Calculated properties

At the r²SCAN+rVV10 level, C4H4O4Pb [P21/c] shows a band gap pressure coefficient of -98.1 meV/GPa, a theoretical ∂E_g/∂(ln V) of 2.41 eV, a theoretical V(∂E_g^dir/∂V) of 2.82 eV and a bulk modulus of 24.6 GPa. According to r²SCAN+U, CaMg₃₀MnO₃₂ [P4/mmm, no. 123] has a band gap pressure coefficient of 31.7 meV/GPa, a theoretical ∂E_g/∂(ln V) of -5.20 eV, a relative change in magnetic moment per unit volumetric strain, (dM/M)/(dV/V) of 0.00 and a bulk modulus of 164 GPa. At the r²SCAN+rVV10 level, SrCa₅Te₆ [C2/m, no. 12] shows a band gap pressure coefficient of -67.6 meV/GPa, a theoretical ∂E_g/∂(ln V) of 2.75 eV, a theoretical V(∂E_g^dir/∂V) of 1.27 eV and a bulk modulus of 40.7 GPa. At the r2SCAN meta-GGA level, NaCu₃Te₂ [R-3m, no. 166] shows a band gap pressure coefficient of 65.6 meV/GPa, a theoretical ∂E_g/∂(ln V) of -2.93 eV, a theoretical V(∂E_g^dir/∂V) of -2.93 eV and a bulk modulus of 44.6 GPa. According to r2SCAN meta-GGA, KBPO₄F [Cc, no. 9] has a band gap pressure coefficient of 139 meV/GPa, a theoretical ∂E_g/∂(ln V) of -5.21 eV, a theoretical V(∂E_g^dir/∂V) of -5.65 eV and a bulk modulus of 37.6 GPa. According to r²SCAN+rVV10, C₁₀H₁₀ClNO [P2₁, no. 4] has a band gap pressure coefficient of -57.2 meV/GPa, a theoretical ∂E_g/∂(ln V) of 0.77 eV, a theoretical V(∂E_g^dir/∂V) of 0.72 eV and a bulk modulus of 13.4 GPa. According to r2SCAN meta-GGA, Sr₃Y(BO₃)₃ [R-3, no. 148] has a band gap pressure coefficient of 114 meV/GPa, a theoretical ∂E_g/∂(ln V) of -6.95 eV, a theoretical V(∂E_g^dir/∂V) of -7.44 eV and a bulk modulus of 60.8 GPa. According to r²SCAN+U, double perovskite Sr₂CrSbO₆ [I4/m, no. 87] has a band gap pressure coefficient of 20.7 meV/GPa, a theoretical ∂E_g/∂(ln V) of -3.54 eV, a theoretical V(∂E_g^dir/∂V) of -3.56 eV, a relative change in magnetic moment per unit volumetric strain, (dM/M)/(dV/V) of 0.14 and a bulk modulus of 171 GPa. At the r2SCAN meta-GGA level, PdP2O6 [Pmna] shows a band gap pressure coefficient of 22.9 meV/GPa, a theoretical ∂E_g/∂(ln V) of -0.64 eV, a theoretical V(∂E_g^dir/∂V) of -1.19 eV and a bulk modulus of 28.0 GPa. At the r2SCAN meta-GGA level, MgNbVO₆ [P4₂nm, no. 102] shows a band gap pressure coefficient of 5.8 meV/GPa, a theoretical ∂E_g/∂(ln V) of -1.06 eV and a bulk modulus of 183 GPa. At the r2SCAN meta-GGA level, NdCuW₂O₈ [P-1, no. 2] (remark: 4f levels left out) shows a band gap pressure coefficient of -46.9 meV/GPa, a theoretical ∂E_g/∂(ln V) of 3.74 eV and a bulk modulus of 79.8 GPa. According to r²SCAN+rVV10, C13H13N3O4 [Pc] has a band gap pressure coefficient of -180 meV/GPa, a theoretical ∂E_g/∂(ln V) of 2.61 eV, a theoretical V(∂E_g^dir/∂V) of 1.72 eV and a bulk modulus of 14.5 GPa.